Relaxed structures from a DFT study of Cd on Zn's site at the perfect screw dislocation in ZnTe (F-43m)

They can include metastable forms and reference structures, such as a clean host or a free molecule. Learned potentials proposed many of the starting structures, and made any amorphous part.

The defect in the dipole's cell (CdTe288Zn287, charge +1, net moment 1 μB), relaxed in r2SCAN:
576
Lattice="22.9788 -21.1906 2.1604 22.2197 21.1906 -2.162 0 0 17.2967" pbc="T T T"
Zn 32.452 11.056 -1.051
Te 14.904 10.059 -0.827
Te 29.935 10.218 -0.83
Zn 14.915 7.412 -0.735
Zn 17.398 10.958 -0.665
Zn 27.391 14.605 -0.673
Te 19.928 6.585 -0.563
Te 27.435 6.696 -0.628
Te 22.409 10.15 -0.596
Zn 24.898 11.063 -0.64
Te 17.397 13.607 -0.633
Te 24.895 13.709 -0.572
Zn 22.411 7.503 -0.544
Zn 19.884 14.519 -0.538
Zn 19.948 3.937 -0.388
Te 19.864 17.166 -0.373
Zn 22.341 18.09 -0.358
Te 22.248 20.732 -0.072
Zn 17.644 0.378 0.046
Zn 36.622 0.381 0.015
Zn 43.989 0.437 -0.045
Zn 25.053 0.485 -0.017
Te 15.203 -0.555 0.142
Zn 22.692 -3.1 0.328
Te 6.11 3.156 0.337
Te 27.624 -3.971 0.429
Zn 15.225 -3.169 0.549
Zn 38.825 3.913 0.468
Cd 30.28 -3.077 0.635
Zn 8.56 4.097 0.64
Te 36.333 2.983 0.656
Te 8.598 6.719 0.768
Te 32.834 -7.512 0.893
Zn 33.742 7.504 0.947
Zn 12.745 -6.663 0.952
Te 12.737 -4.035 0.96
Te 11.122 10.128 1.048
Zn 11.132 7.479 1.14
Te 33.72 10.148 1.067
Te 10.224 -7.488 1.236
Zn 35.375 -6.788 1.26
Te 35.411 -4.163 1.303
Zn 31.164 4.091 1.324
Te 31.211 6.711 1.273
Zn 13.646 10.928 1.312
Te 13.686 2.942 1.412
Zn 28.666 11.096 1.359
Zn 7.659 -3.081 1.542
Te 16.166 6.526 1.466
Zn 26.162 7.56 1.54
Te 18.654 10.093 1.512
Te 26.169 10.202 1.508
Te 28.669 13.741 1.455
Zn 16.141 14.471 1.525
Zn 16.171 3.865 1.638
Te 23.682 6.64 1.625
Zn 18.655 7.44 1.58
Zn 21.143 11.006 1.567
Te 21.139 13.655 1.621
Zn 23.627 14.568 1.61
Te 5.146 -3.935 1.668
Zn 37.868 -3.193 1.678
Te 28.706 3.191 1.698
Te 21.231 3.065 1.806
Zn 23.698 3.998 1.788
Te 23.598 17.216 1.781
Te 7.412 -0.413 1.971
Te 37.897 -0.553 2.099
Zn 40.333 0.401 2.149
Zn 2.484 0.477 2.082
Zn 28.736 0.576 2.1
Te 18.901 -0.508 2.23
Te 26.318 -0.421 2.175
Zn 13.811 0.313 2.201
Zn 21.349 0.431 2.161
Te 21.631 -18.12 2.45
Zn 24.104 -17.195 2.443
Zn 9.674 0.694 2.447
Te 23.947 -3.977 2.526
Zn 18.957 -3.147 2.526
Zn 4.849 4.043 2.514
Te 24.072 -14.553 2.626
Zn 26.42 -3.066 2.566
Te 40.108 3.026 2.574
Zn 19.057 -13.729 2.695
Zn 26.557 -13.643 2.694
Zn 21.529 -10.18 2.717
Te 21.515 -7.534 2.688
Zn 24.001 -6.626 2.679
Te 16.486 -4.061 2.702
Te 16.561 -14.629 2.817
Te 19.037 -11.084 2.786
Te 26.55 -10.999 2.752
Te 29.045 -7.458 2.817
Zn 16.503 -6.697 2.814
Te 9.867 3.253 2.833
Zn 29.045 -10.107 2.892
Zn 35.076 3.933 2.925
Zn 14.016 -10.198 3.008
Zn 31.577 -6.671 3.035
Te 31.65 -4.016 2.957
Te 14.004 -7.561 3.078
Te 35.005 6.58 3.054
Zn 11.496 -3.088 3.154
Zn 32.45 11.056 3.271
Zn 8.961 -6.574 3.446
Zn 34.165 -3.303 3.443
Te 11.637 -0.498 3.429
Te 12.397 6.572 3.359
Te 36.631 -7.623 3.457
Te 34.301 -0.67 3.452
Te 32.487 3.237 3.455
Zn 12.441 3.919 3.465
Zn 29.922 7.583 3.464
Te 14.9 10.069 3.508
Te 29.933 10.218 3.49
Te 8.968 -3.919 3.629
Zn 14.912 7.419 3.594
Zn 27.393 14.603 3.648
Te 27.432 6.696 3.697
Te 22.411 10.148 3.728
Zn 17.396 10.961 3.663
Zn 24.899 11.061 3.682
Te 17.391 13.61 3.7
Te 39.113 -4.074 3.842
Te 19.929 6.583 3.762
Zn 22.412 7.501 3.779
Te 24.897 13.707 3.751
Zn 19.879 14.521 3.792
Zn 3.865 -3.067 3.874
Zn 32.225 0.714 3.88
Te 17.477 3.001 3.859
Zn 19.947 3.936 3.933
Zn 27.422 4.065 3.853
Zn 41.588 -3.148 3.967
Te 24.967 3.117 3.968
Te 19.851 17.168 3.96
Zn 22.33 18.09 3.971
Te 3.724 -0.423 4.21
Zn 6.162 0.542 4.193
Te 22.606 -0.459 4.349
Te 41.54 -0.506 4.285
Te 29.988 -0.436 4.325
Zn 36.591 0.364 4.302
Zn 43.992 0.435 4.29
Zn 25.056 0.482 4.3
Te 22.234 20.732 4.27
Zn 17.642 0.377 4.367
Te 15.201 -0.556 4.464
Te 25.363 -18.079 4.582
Zn 20.368 -17.238 4.649
Te 20.216 -4.024 4.704
Zn 22.684 -3.1 4.66
Te 6.11 3.157 4.663
Te 20.324 -14.596 4.833
Zn 22.812 -13.684 4.8
Zn 20.251 -6.668 4.848
Te 27.741 -3.937 4.762
Zn 38.811 3.9 4.792
Te 27.819 -14.51 4.858
Te 22.796 -11.039 4.874
Zn 25.287 -10.133 4.905
Te 25.277 -7.484 4.856
Zn 27.772 -6.594 4.948
Zn 15.224 -3.169 4.872
Zn 30.247 -3.098 4.934
Zn 15.3 -13.738 5.017
Zn 17.775 -10.214 4.966
Te 17.764 -7.572 4.965
Te 36.317 2.965 4.989
Zn 8.561 4.099 4.966
Zn 30.305 -13.614 5.066
Te 15.273 -11.095 5.137
Te 30.312 -10.976 5.081
Te 8.6 6.721 5.094
Te 32.842 -7.534 5.249
Zn 32.838 -10.182 5.338
Zn 12.744 -6.663 5.275
Te 12.736 -4.035 5.284
Zn 33.733 7.504 5.268
Te 11.127 10.127 5.383
Te 33.717 10.148 5.389
Zn 11.136 7.477 5.47
Te 10.223 -7.489 5.559
Zn 35.366 -6.742 5.583
Te 31.2 6.718 5.596
Zn 13.64 10.964 5.639
Te 35.387 -4.107 5.654
Te 13.687 2.942 5.735
Zn 31.142 4.101 5.657
Zn 28.665 11.099 5.68
Te 16.168 6.525 5.788
Te 18.657 10.092 5.836
Te 26.169 10.203 5.831
Te 28.669 13.743 5.777
Zn 7.66 -3.081 5.865
Te 23.681 6.639 5.948
Zn 18.657 7.44 5.904
Zn 26.16 7.562 5.864
Zn 21.146 11.005 5.891
Te 21.142 13.654 5.943
Zn 16.131 14.485 5.855
Zn 23.63 14.567 5.933
Te 5.148 -3.936 5.991
Zn 37.86 -3.181 6.003
Te 28.699 3.161 6.01
Zn 16.172 3.864 5.961
Te 21.226 3.065 6.128
Zn 23.693 3.996 6.109
Te 23.601 17.214 6.101
Te 7.414 -0.414 6.296
Te 37.832 -0.552 6.416
Zn 2.473 0.477 6.415
Zn 28.727 0.545 6.433
Te 26.301 -0.425 6.499
Zn 13.812 0.312 6.525
Zn 21.343 0.431 6.478
Zn 40.279 0.387 6.465
Te 18.896 -0.51 6.551
Te 21.633 -18.12 6.777
Zn 24.106 -17.193 6.768
Te 23.968 -3.977 6.839
Zn 9.676 0.694 6.771
Zn 4.848 4.046 6.839
Zn 18.954 -3.148 6.852
Zn 26.448 -3.067 6.877
Te 40.099 3.02 6.896
Te 24.074 -14.551 6.951
Zn 19.053 -13.733 7.018
Zn 26.558 -13.639 7.018
Zn 21.529 -10.18 7.04
Te 21.518 -7.534 7.011
Zn 24.005 -6.626 7.002
Te 16.483 -4.063 7.027
Te 16.556 -14.639 7.14
Te 19.037 -11.087 7.11
Te 26.553 -10.993 7.077
Te 29.045 -7.451 7.144
Zn 16.502 -6.698 7.138
Zn 29.048 -10.101 7.217
Te 31.565 -3.938 7.165
Te 9.869 3.253 7.157
Zn 14.013 -10.199 7.331
Zn 31.557 -6.602 7.339
Zn 35.043 3.944 7.254
Te 14.003 -7.562 7.402
Te 35 6.59 7.375
Zn 11.496 -3.088 7.477
Te 34.222 -0.54 7.567
Zn 32.449 11.057 7.595
Zn 34.071 -3.135 7.728
Te 12.401 6.568 7.684
Te 36.611 -7.578 7.791
Zn 8.961 -6.574 7.769
Te 11.638 -0.498 7.754
Te 32.456 3.272 7.79
Zn 12.443 3.916 7.79
Zn 29.915 7.592 7.786
Te 14.904 10.072 7.82
Te 29.93 10.226 7.814
Zn 14.914 7.421 7.913
Te 8.969 -3.919 7.952
Te 27.431 6.691 8.014
Zn 17.399 10.965 7.985
Zn 24.901 11.062 8.007
Te 17.394 13.614 8.018
Zn 27.395 14.603 7.972
Te 19.93 6.582 8.086
Zn 22.413 7.5 8.103
Te 22.413 10.147 8.052
Te 24.899 13.707 8.075
Zn 19.882 14.521 8.111
Te 39.087 -4.059 8.178
Zn 3.867 -3.068 8.197
Zn 32.181 0.745 8.221
Te 17.477 3.001 8.182
Zn 27.417 4.056 8.162
Zn 41.566 -3.142 8.298
Te 24.96 3.117 8.289
Zn 19.948 3.935 8.258
Te 19.856 17.168 8.274
Zn 22.335 18.089 8.29
Te 3.727 -0.424 8.534
Zn 6.164 0.543 8.515
Te 41.476 -0.502 8.624
Zn 36.439 0.364 8.619
Zn 43.943 0.429 8.623
Zn 25.033 0.483 8.617
Te 22.229 20.73 8.582
Te 22.589 -0.463 8.668
Te 29.953 -0.416 8.666
Zn 17.643 0.376 8.691
Te 15.202 -0.556 8.787
Te 25.362 -18.078 8.908
Zn 20.358 -17.242 8.971
Te 20.222 -4.025 9.024
Zn 22.695 -3.103 8.974
Te 6.111 3.157 8.987
Zn 22.808 -13.686 9.124
Te 27.728 -3.935 9.09
Zn 38.805 3.905 9.109
Te 20.321 -14.599 9.156
Te 27.821 -14.507 9.182
Te 22.795 -11.041 9.198
Zn 25.286 -10.134 9.23
Te 25.276 -7.485 9.181
Zn 20.252 -6.668 9.17
Zn 15.222 -3.169 9.196
Zn 30.229 -3.081 9.214
Zn 15.297 -13.737 9.337
Zn 17.775 -10.214 9.289
Te 17.765 -7.572 9.288
Zn 27.769 -6.591 9.276
Te 36.307 2.983 9.303
Zn 8.561 4.101 9.289
Zn 30.307 -13.607 9.391
Te 30.315 -10.967 9.406
Te 8.601 6.723 9.417
Te 15.273 -11.094 9.46
Te 32.829 -7.496 9.551
Zn 12.744 -6.663 9.599
Te 12.735 -4.035 9.608
Zn 33.733 7.51 9.593
Zn 32.836 -10.152 9.654
Te 11.128 10.132 9.693
Te 33.718 10.154 9.714
Zn 11.135 7.482 9.788
Te 10.223 -7.487 9.882
Zn 35.334 -6.653 9.908
Te 31.193 6.747 9.924
Zn 13.641 10.969 9.943
Te 35.316 -3.997 9.958
Zn 31.118 4.137 9.965
Zn 28.665 11.1 10.007
Te 13.689 2.941 10.061
Te 16.169 6.524 10.109
Te 28.669 13.744 10.103
Zn 7.662 -3.081 10.189
Zn 18.658 7.44 10.227
Zn 26.162 7.561 10.183
Te 18.658 10.092 10.158
Te 26.17 10.203 10.155
Zn 21.147 11.005 10.214
Zn 16.131 14.497 10.167
Te 5.15 -3.937 10.313
Zn 37.814 -3.159 10.334
Te 28.683 3.182 10.332
Zn 16.174 3.863 10.285
Te 23.682 6.639 10.272
Te 21.144 13.654 10.265
Zn 23.631 14.566 10.256
Zn 23.695 3.997 10.435
Te 23.603 17.214 10.422
Te 21.228 3.065 10.453
Te 7.418 -0.413 10.617
Zn 2.47 0.476 10.733
Zn 28.671 0.567 10.743
Te 37.691 -0.526 10.752
Te 26.263 -0.423 10.817
Zn 21.342 0.431 10.804
Zn 40.175 0.391 10.802
Te 18.895 -0.51 10.876
Zn 13.815 0.312 10.85
Te 21.622 -18.123 11.101
Zn 24.098 -17.197 11.092
Zn 9.68 0.695 11.092
Te 23.961 -3.978 11.163
Zn 18.954 -3.149 11.17
Zn 26.438 -3.063 11.203
Te 40.083 3.025 11.22
Zn 4.846 4.043 11.162
Te 24.071 -14.554 11.274
Zn 19.051 -13.733 11.341
Zn 26.555 -13.64 11.342
Te 21.516 -7.535 11.336
Zn 24.003 -6.626 11.327
Te 16.483 -4.062 11.348
Te 19.036 -11.087 11.434
Te 26.553 -10.994 11.401
Zn 21.528 -10.181 11.364
Te 31.558 -3.926 11.446
Te 16.553 -14.635 11.461
Zn 29.048 -10.099 11.542
Te 29.047 -7.448 11.471
Zn 16.502 -6.697 11.46
Te 9.87 3.253 11.48
Zn 35.065 3.95 11.561
Zn 14.014 -10.197 11.654
Te 14.003 -7.56 11.725
Zn 31.56 -6.593 11.659
Te 35.003 6.595 11.7
Zn 11.497 -3.087 11.802
Zn 32.451 11.06 11.922
Te 12.399 6.572 12.006
Te 36.615 -7.574 12.077
Zn 8.962 -6.574 12.094
Zn 34.054 -3.122 12.098
Te 11.641 -0.498 12.079
Te 32.474 3.271 12.053
Zn 12.443 3.92 12.113
Zn 29.916 7.601 12.12
Te 14.902 10.071 12.13
Te 29.931 10.232 12.144
Zn 14.914 7.421 12.231
Te 8.97 -3.918 12.277
Te 27.43 6.704 12.342
Zn 17.396 10.966 12.303
Zn 24.902 11.06 12.332
Te 17.393 13.616 12.331
Zn 27.394 14.603 12.298
Te 19.931 6.582 12.41
Zn 22.414 7.501 12.428
Te 22.413 10.148 12.377
Te 24.899 13.707 12.4
Zn 19.882 14.523 12.431
Te 39.098 -4.045 12.478
Zn 3.869 -3.069 12.519
Zn 32.194 0.769 12.49
Te 17.479 3.001 12.508
Zn 27.414 4.073 12.488
Zn 41.578 -3.137 12.608
Te 24.961 3.121 12.617
Zn 19.95 3.935 12.585
Te 19.859 17.171 12.59
Zn 22.338 18.09 12.611
Zn 6.166 0.541 12.836
Te 41.473 -0.496 12.916
Te 3.729 -0.424 12.85
Te 29.936 -0.391 12.923
Zn 43.942 0.432 12.928
Te 22.236 20.733 12.889
Te 22.586 -0.46 12.997
Zn 17.646 0.377 13.018
Zn 36.466 0.358 13
Zn 25.029 0.486 12.951
Te 34.101 -0.714 13.125
Te 15.205 -0.555 13.114
Te 25.359 -18.08 13.23
Zn 20.35 -17.247 13.294
Te 20.212 -4.025 13.345
Zn 22.68 -3.102 13.291
Te 6.11 3.155 13.309
Zn 22.805 -13.689 13.447
Te 27.727 -3.93 13.412
Zn 38.808 3.911 13.437
Te 20.317 -14.602 13.48
Te 27.818 -14.51 13.505
Te 22.795 -11.042 13.522
Te 25.276 -7.484 13.505
Zn 20.249 -6.669 13.493
Zn 15.225 -3.169 13.521
Zn 30.221 -3.05 13.484
Zn 17.775 -10.213 13.612
Zn 25.285 -10.134 13.554
Te 17.763 -7.572 13.611
Zn 27.77 -6.588 13.6
Te 36.316 2.986 13.623
Zn 8.561 4.097 13.612
Zn 15.299 -13.734 13.662
Zn 30.305 -13.612 13.714
Te 30.313 -10.973 13.729
Te 8.599 6.718 13.74
Te 15.274 -11.091 13.784
Te 32.845 -7.518 13.861
Zn 12.745 -6.662 13.923
Te 12.738 -4.034 13.932
Zn 33.74 7.509 13.919
Zn 32.837 -10.167 13.971
Te 11.125 10.126 14.019
Te 33.72 10.153 14.039
Zn 11.133 7.478 14.114
Te 10.224 -7.485 14.208
Zn 35.373 -6.74 14.24
Te 31.206 6.726 14.241
Te 35.406 -4.11 14.276
Zn 31.152 4.108 14.271
Zn 13.65 10.927 14.275
Zn 28.665 11.101 14.337
Te 13.688 2.942 14.384
Te 16.167 6.527 14.431
Te 28.669 13.745 14.431
Zn 7.662 -3.082 14.514
Zn 18.656 7.441 14.55
Zn 26.162 7.562 14.515
Te 18.654 10.094 14.479
Te 26.169 10.204 14.483
Zn 21.144 11.006 14.537
Zn 16.143 14.475 14.494
Te 5.149 -3.937 14.639
Te 28.698 3.202 14.647
Zn 16.172 3.865 14.608
Te 23.683 6.641 14.6
Te 21.14 13.656 14.587
Zn 23.629 14.568 14.579
Zn 37.859 -3.178 14.664
Te 23.601 17.216 14.746
Te 21.231 3.066 14.781
Zn 23.698 3.998 14.764
Te 7.416 -0.414 14.941
Zn 2.475 0.477 15.049
Zn 28.693 0.593 15.026
Te 37.807 -0.535 15.084
Te 26.286 -0.415 15.14
Zn 21.346 0.431 15.137
Zn 40.261 0.397 15.132
Te 18.899 -0.508 15.205
Zn 13.814 0.313 15.174
Te 21.621 -18.122 15.422
Zn 24.098 -17.198 15.414
Zn 9.678 0.693 15.417
Te 23.942 -3.979 15.478
Zn 18.957 -3.147 15.499
Zn 26.41 -3.059 15.507
Te 40.096 3.028 15.544
Zn 4.847 4.043 15.485
Te 24.07 -14.555 15.597
Zn 23.998 -6.628 15.648
Zn 19.053 -13.731 15.665
Zn 26.555 -13.641 15.665
Te 26.553 -10.996 15.724
Zn 21.527 -10.182 15.687
Te 21.512 -7.535 15.658
Te 16.485 -4.061 15.675
Te 31.628 -3.95 15.675
Te 16.556 -14.63 15.787
Te 19.036 -11.086 15.757
Te 29.052 -7.448 15.792
Zn 16.503 -6.696 15.785
Te 9.868 3.251 15.804
Zn 29.049 -10.099 15.864
Zn 35.096 3.953 15.88
Zn 14.016 -10.196 15.979
Zn 31.571 -6.6 15.958
Te 35.014 6.597 16.026
Te 14.004 -7.559 16.05
Zn 11.498 -3.088 16.127
Te 12.398 6.569 16.331
Te 36.637 -7.626 16.415
Zn 8.962 -6.573 16.42
Zn 34.121 -3.253 16.393
Te 11.64 -0.499 16.402
Te 32.509 3.282 16.383
Zn 12.441 3.917 16.437
Zn 29.926 7.581 16.441
Te 8.969 -3.918 16.602
Te 39.123 -4.068 16.809
Zn 3.868 -3.068 16.844
Zn 32.262 0.781 16.823
Te 17.477 3.003 16.832
Zn 27.429 4.062 16.822
Zn 41.597 -3.144 16.936
Te 24.972 3.119 16.943
Te 41.535 -0.502 17.241
Te 3.727 -0.423 17.173
Te 29.973 -0.293 17.228
Zn 6.164 0.541 17.16
Te 34.24 -0.734 17.258
Te 22.605 -0.459 17.325
Te 25.36 -18.079 17.552
Zn 20.358 -17.242 17.62
Te 20.22 -4.022 17.673
Te 20.319 -14.6 17.805
Te 27.818 -14.51 17.829
Zn 22.806 -13.691 17.771
Te 22.788 -11.047 17.846
Te 25.259 -7.503 17.828
Zn 20.252 -6.666 17.819
Zn 17.779 -10.21 17.937
Zn 25.278 -10.148 17.877
Te 17.765 -7.569 17.936
Zn 27.749 -6.615 17.917
Zn 15.307 -13.728 17.988
Zn 30.305 -13.614 18.037
Te 15.277 -11.087 18.109
Te 30.312 -10.975 18.052
Zn 32.833 -10.164 18.294
